Q: What does hybrid DFT (HSE06) give for a Ga vacancy near the Al2O3/In0.5Ga0.5As(110) interface (d = 9.1 Å from interface 2 into In0.5Ga0.5As, bottom (110) face of In0.5Ga0.5As facing Al2O3, 4-fold As coordination) (remark: one site in one model; a metastable level; this method missed its lab check; includes rebonding)?
A: The ET,vert(-2→-1) − EV(In0.5Ga0.5As) is 0.05 eV, the lattice relaxation energy following the vertical -2 → -1 transition is 0.19 eV and the ΔQ (-1/-2) is 11.1 amu^½ Å.